First-principles data

r2SCAN+rVV10//rev-vdW-DF2 run on dissociation step *Hf(NH3)F2 → *HfF2 + *NH3 on the (100) facet of HfN terminated by both Hf and N (remark: the same calculation in rev-vdW-DF2 missed its lab check) finished: barrier height from the adsorbed reactant to the transition state = 1.01 eV
optB88-vdW//rev-vdW-DF2 run on dissociation of adsorbed Si3H8 into adsorbed SiH3SiH2 and SiH3 on the Si-terminated (112) surface of tetragonal MoSi2 carrying 2.4 (CH3)3CN per nm², cell cross-section 1.65 nm^2 (remark: not checked against measurements) finished: ΔE of reaction with adsorbates at infinite separation = -0.61 eV